DFT results

1. Ag1 Fe2 S3, slab model of the (001) surface, about 11 Å thick, with Te for the outermost S: DFT (LDA) total magnetic moment per atom 0.32 μB per atom
2. As2 Ba1 Ca1 Cd1 (Cmc2_1, no. 36), K_Ba defect, 1 in 6: DFT-PBEsol theoretical maximum gap around the Fermi energy 0.747 eV, theoretical gap between the highest occupied and lowest unoccupied levels 0.000 eV
3. Pt9 Sn1 Zr2 (P4/mmm, no. 123), Ni_Pt defect (site 2 of 4), 1 in 18: r2SCAN+rVV10 electronic density of states near the Fermi level (within about 0.4 eV) 0.237 states/eV per atom
4. Br1 Cs2 Hf1 I5 (I4mm, no. 107), Sr_Cs defect, 1 in 8: DFT-r2SCAN theoretical maximum gap around the Fermi energy 2.576 eV, theoretical gap between the highest occupied and lowest unoccupied levels 0.000 eV
5. Au2 Mg1 O4 (C2/c, no. 15), Au_Mg^× defect, 28-atom cell: DFT-HSE06 theoretical maximum gap around the Fermi energy 1.628 eV, theoretical gap between the highest occupied and lowest unoccupied levels 1.628 eV, total spin moment per cell 1 μB, largest on-site spin moment 0.553 μB
6. In2 Pd3 Sb1, slab model of the (110) surface, about 12 Å thick (on the ordered crystal's own axes), with Tl for the outermost In: DFT-HSE06 vacuum work function 4.34 eV
7. Ga1 Ge2 Pd8(001) surface (Immm, no. 71), 17.4 Å film: MS1 vacuum work function 4.82 eV
8. SrNiF6 (R-3m): DFT-HSE06 theoretical VBM–CBM gap 4.10 eV